Simulation summary

SiMe2Cl2 adsorbed on amorphous Al2O3 with 7.2 OH per nm², coverage 0.90 per nm², reacted: split into SiC2H6Cl (on O) and Cl (unbound), 1 Si-Cl bond opened by HSE06-D3//r2SCAN+rVV10 (remark: not checked against measurements; one small patch, and a learned potential made the glass; the surface is metastable, as it has a lower form; other products may be lower) => adsorption energy of the reacted state relative to the gas-phase molecule (negative if exothermic) -1.52 eV
gaseous Al(OEt), name: ethoxoaluminium by ωB97M-V//ωB97X-D3(BJ) => ΔE_relax (cation, neutral geometry → cation geometry) -0.15 eV
OH⁻-induced Si–C bond scission in Si(OH)F₂–CH₃ (low-k OSG cluster model) in aqueous solution, 3 further explicit waters, etchant at 1 mol/L, associative path by ωB97M-V/SMD//B3LYP-D4 (remark: this method missed its lab check) => ΔG(separated reactants → reactant complex) at 25 °C -22.9 kJ/mol, G(TS1) − ΣG(isolated reactants) at 25 °C (Si–O bond formation and 2 H transfers) 37.4 kJ/mol, free energy of the adduct intermediate relative to the isolated reactants at 25 °C -29.2 kJ/mol, G_rel of TS2 (Si–C scission + 2 H transfers, 25 °C, zero at isolated reactants) 122.1 kJ/mol, free energy of the product complex with respect to the isolated reactants at 25 °C -134.6 kJ/mol
3C-CSi (F-43m), carbon divacancy (VC–VC), 3C polytype, charge +1, spin 1/2, about Cs symmetry, nucleus: C with 4 Si at 1.87 to 1.90 Å, 1.87 Å from the atom with the most spin, mean of 2 alike, the higher in isotropic coupling's size of 2 such by DFT-HSE06 => A_iso(¹³C) 26.8 MHz, ¹³C anisotropic hyperfine parameter b (A∥ = a + 2b) 5.69 MHz, Voronoi spin population of the atom 0.057 electrons, l = 0 projected spin population in the atom's PAW sphere 0.005 electrons, PAW-sphere p spin population of the atom 0.029 electrons
one palladium atom on an unsupported 1H-MoS₂ monolayer with a pair of sulfur vacancies stacked directly above one another in the two faces by RPBE on r2SCAN+rVV10 geometries (remark: the same calculation in r2SCAN+rVV10 missed its lab check) => binding energy at the most stable site, relative to the free atom (positive = bound) 3.05 eV, energy at the top of the pass-through barrier, relative to the atom far from the sheet 1.11 eV, relative energy of the deepest site (zero: adatom on pristine sheet) -1.52 eV, energy at the through-sheet saddle point with respect to an adatom on the defect-free sheet 2.64 eV
Co(0001) with an adatom, reaction Co* + Htfac(g) → Co(tfac)* + 0.5 H2(g) (tfac = trifluoroacetylacetonate) at the added Co atom (originally bonded to 3 Co), 1.31 nm² cell by RPBE//r2SCAN+rVV10 (remark: not checked against measurements) => reaction energy of ligand uptake 0.87 eV
hafnon (HfO₄Si), H at an interstitial site (Hᵢ), charge 0, spin 1/2, about C2 symmetry, nucleus: O with 1 Si at 1.63 Å and 2 Hf at 2.12 to 2.26 Å, 2.49 Å from the atom with the most spin, mean of 2 alike by PBEsol on HSE06 geometries (remark: this charge is never the stable one) => isotropic ¹⁷O hyperfine constant A_iso -6.41 MHz, electron–nuclear dipolar coupling constant T for ¹⁷O (A∥ = A_iso + 2T) -2.83 MHz, Voronoi spin population of the atom 0.016 electrons
a-In–Ga–Zn–O with cation ratio In:Ga:Zn = 1:1:4, In atom (bonded to 5 O; 3.75 Å from the defect) at an O vacancy holding one H (charge -1; as H on metal; the missing O was bonded to 4 Zn; nearest metals Zn at 1.5 Å, Zn at 1.7 Å, In at 2.1 Å, Zn at 2.7 Å and Zn at 3.3 Å) by DFT-r2SCAN (remark: such values missed their lab check, which had only other elements; a learned potential made the glass; it may ionize in a larger cell; metals trap two of the electrons, and in HSE06 such forms are almost never as stable as charge +1) => C_Q (e²qQ/h) of ¹¹⁵In 200 MHz, EFG asymmetry parameter η 0.27
gas-phase ion-pair formation e⁻ + YMe2(OH) → YMe2⁺ + OH⁻ + e⁻ by ωB97M-V//ωB97X-D3(BJ) (remark: not checked against measurements) => thermochemical reaction threshold ΔE(0 K) 9.48 eV
amorphous AlF3, ligand transfer F* + SiCl4 → Cl* + SiFCl3, which hands Cl to a top Al atom (originally bonded to 5 F), 1.39 nm² cell by r2SCAN+rVV10 (remark: not checked against measurements; one site of one small amorphous model) => energy of adsorption before the reaction step (negative if bound) -0.74 eV, net reaction energy including product desorption, relative to the separated reactants -0.22 eV, E(adsorbed products) − E(separated reactants) -0.66 eV, E_des of the gaseous product 0.45 eV
InGaZnO₄ in the amorphous phase, Ga atom (bonded to 4 O at 1.81 to 1.86 Å), defect-free, quenched sample 7 by HSE06 on r2SCAN geometries (remark: such values missed their lab check; a learned potential made the glass) => C_Q(⁷¹Ga) -13.1 MHz
a-In–Ga–Zn–O with cation ratio In:Ga:Zn = 4:1:1, In atom (bonded to 5 O at 2.06 to 2.29 Å), defect-free, quenched sample 2 by HSE06 on r2SCAN geometries (remark: such values missed their lab check, which had only other elements; a learned potential made the glass; the sign means little, as η is near 1) => C_Q (e²qQ/h) of ¹¹⁵In -136 MHz
HF-assisted hydrolysis of the Si–N bond in the silicon nitride cluster model Si(OH)₃-N(SiH₃)₂ in aqueous solution, 3 further explicit waters, etchant at 1 mol/L, associative path by ωB97M-V/C-PCM//B3LYP-D4 (remark: this method missed its lab check) => ΔG(separated reactants → reactant complex) at 25 °C 23.4 kJ/mol, activation free energy from the separated reactants to the first transition state (Si–O bond formation) at 25 °C 80.2 kJ/mol, free energy of the adduct intermediate relative to the isolated reactants at 25 °C 57.9 kJ/mol, free energy of the product complex with respect to the isolated reactants at 25 °C 1.4 kJ/mol
a parallel bilayer of MoS2 in AbA BcB stacking, sites lettered from the bottom, anions in capitals, doped by two symmetric gates, carriers at 300 K, atoms held fixed, steps are vacuum above minus below, each extrapolated to the plane midway between the outermost atoms by DFT (LDA) (remark: the same calculation in r2SCAN+rVV10 missed its lab check) => out-of-plane potential step at hole sheet concentration ps = 3×10¹³ cm⁻² -70.5 mV, out-of-plane potential step at hole sheet concentration ps = 1×10¹³ cm⁻² -79.6 mV, out-of-plane potential step at hole sheet concentration ps = 0.3×10¹³ cm⁻² -83.0 mV, electrostatic potential jump in the absence of free carriers -84.6 mV, ΔV at ne = 0.3×10¹³ cm⁻² -79.3 mV, ΔV at ne = 1×10¹³ cm⁻² -68.4 mV
amorphous In-Ga-Zn oxide (In:Ga:Zn = 5:1:3), Zn atom (with a share of the trapped electrons; neighbours O at 1.93, 2.13 and 2.35 Å; nearest metal In at 2.79 Å; 1.62 Å from the defect) at an O vacancy (charge 0; the missing O was bonded to 3 In and 1 Zn; nearest metals Zn at 1.6 Å, In at 2.0 Å, In at 2.2 Å, In at 2.4 Å and In at 3.6 Å) by DFT-r2SCAN (remark: such values missed their lab check; a learned potential made the glass; it may ionize in a larger cell; the sign means little, as η is near 1) => ⁶⁷Zn NMR quadrupolar coupling parameter C_Q -27.2 MHz, EFG asymmetry parameter η 0.96
bare TiN(100), Cl atom (bonded to Ti of the surface) of reacted SiHCl3 (split into Cl2HSi (on Ti) and Cl (on Ti)), coverage 0.86 per nm² by r2SCAN ΔSCF on r2SCAN+rVV10 geometries (remark: not checked against measurements; other products may be lower) => Cl 2p3/2 core-electron binding energy shift (ΔCEBE) relative to Cl bound to Si in an isolated SiHCl₃ molecule once the adsorbate-free substrate's work function is added -5.86 eV, Cl 2p3/2 CLS in the initial-state approximation, relative to Cl bonded to Si in gas-phase SiHCl₃, after addition of the adsorbate-free slab's work function -3.23 eV, final-state component ΔE_final of the Cl 2p3/2 shift from Cl bonded to Si in SiHCl₃ gas, after addition of the work function of the surface without adsorbate -2.63 eV